Simulation summary

DFT-LDA gives monoclinic Cd₄SeS₂Te in Pm, no. 6 a ΔE_mix vs. Pmm2 Cd₄S₃Te and Pmm2 Cd₄Se₃Te of 0.159 meV per atom.